Pb<sub>16</sub>MnZr<sub>15</sub>O<sub>48</sub> (P1)
functional: DFT-r2SCAN
average volume per atom: 14.3 Å³ per atom

Sr<sub>3</sub>B<sub>6</sub>O<sub>11</sub>F<sub>2</sub> (P2<sub>1</sub>), (10-1) surface plane
functional: DFT-r2SCAN
surface energy per unit area: 0.79 J/m²